First-principles data

Measurements on ZnTiO3 (R-3) find a band gap of 3.1 eV. We ran HSE06+D3 on ilmenite-type ZnTiO3 (R-3) and found that its theoretical bandgap is 4.89 eV.
When NiAs-type VP is calculated with r2SCAN meta-GGA, the rigidity modulus is 111 GPa and the Young's modulus is 255 GPa.
When BaSrMgWO<sub>6</sub> (No. 216) is calculated with HSE06 hybrid DFT, the E<sub>form</sub> is -2.79 eV atom⁻¹.
We ran r²SCAN+U on double perovskite Sr<sub>2</sub>NiWO<sub>6</sub> (No. 87) and found that its net magnetic moment μ is 0.00 Bohr magnetons per atom.
We ran r2SCAN meta-GGA on SrTa8O14 (Pbam) and found that its E<sub>form</sub> is -2.83 eV atom⁻¹.
When Pd3P (Pnma) is calculated with DFT (PBEsol), the bulk modulus B<sub>0</sub> is 184 GPa.
When Li<sub>3</sub>NbO<sub>4</sub> (No. 217) is calculated with HSE06 hybrid DFT, the E<sub>form</sub> is -2.50 eV atom⁻¹.
When LiRuIn<sub>2</sub> (No. 225) is calculated with r²SCAN+rVV10, the E<sub>form</sub> is -0.21 eV atom⁻¹.
When Y<sub>2</sub>AgAl<sub>3</sub> (No. 166) (spin-orbit: if heavy) is calculated with isotropic Eliashberg theory in r²SCAN, the superconducting critical temperature T<sub>c</sub> from the isotropic Eliashberg equations is 0.1 K.
We ran r2SCAN meta-GGA on ScFeC2 (P4/nmm) and found that its E<sub>form</sub> is -0.29 eV atom⁻¹.
When MgNi<sub>2</sub>O<sub>4</sub> (No. 141) is calculated with Boltzmann equation in r²SCAN+U (remark: without scattering by spins), the lattice thermal conductivity anisotropy κ<sub>max</sub>/κ<sub>min</sub> at 300 K (r2SCAN+U, BTE) is 1.29, the smallest principal value of the lattice thermal conductivity tensor at 300 K from the Boltzmann transport equation with r²SCAN+U is 18.67 W/(m K) and the r2SCAN+U direction-averaged lattice thermal conductivity κ<sub>L</sub> at 300 K is 22.3 W/(m K).
When Sc<sub>3</sub>AsTe<sub>2</sub> (No. 15) is calculated with r2SCAN meta-GGA, the rigidity modulus is 43 GPa and the Young's modulus is 107 GPa.
When Cu<sub>2</sub>ZnGeTe<sub>2</sub>S<sub>2</sub> (No. 1) is calculated with r²SCAN+rVV10, the average volume per atom is 22.2 A^3/atom.
When Ir<sub>2</sub>ZrSi (132) (No. 63) is calculated with r2SCAN meta-GGA, the work function Φ is 4.34 eV.
When KSi<sub>3</sub>As<sub>3</sub> (No. 55) is calculated with HSE06 hybrid DFT, the theoretical minimum direct band gap is 2.07 eV.
We ran r²SCAN+rVV10 on Cu<sub>3</sub>PTe<sub>4</sub> (No. 31) and found that its rigidity modulus is 28 GPa and its Young's modulus is 72 GPa.
When Sc6Te2Se (C2/m) is calculated with r2SCAN meta-GGA, the rigidity modulus is 43 GPa and the Young's modulus is 109 GPa.
When SmMn<sub>6</sub>Sn<sub>6</sub> (0001) (No. 191) is calculated with r2SCAN meta-GGA, the work function Φ is 4.67 eV.
When NaLuMgMoO<sub>6</sub> (No. 4) is calculated with HSE06 hybrid DFT, the theoretical bandgap is 4.05 eV.
When AlAsO<sub>3</sub> (0001) (No. 148) is calculated with r²SCAN+rVV10, the surface energy is 0.13 J/m².
When Zn2TeS (Cm) is calculated with BSE on r²SCAN, the S K-edge XLD is 0.12 Mb and the energy of the first S K-edge peak below the conduction band minimum (BSE) is -2.3 eV.
When Ca<sub>2</sub>Pd<sub>3</sub>Al (No. 166) is calculated with r2SCAN meta-GGA, the net magnetic moment μ is 0.00 Bohr magnetons per atom.
When HfIrCu (No. 63) is calculated with r2SCAN meta-GGA, the E<sub>form</sub> is -0.68 eV atom⁻¹.
We ran r2SCAN meta-GGA on SrTa<sub>2</sub>O<sub>6</sub> (No. 62) and found that its MFP below which phonons contribute 50% of κ<sub>lat</sub> at 300 K (r²SCAN, BTE) is 18.5 nm and its τ<sub>4ph</sub>⁻¹/τ<sub>tot</sub>⁻¹ for heat-carrying modes (r2SCAN-BTE, T = 300 K) is 4.9 %.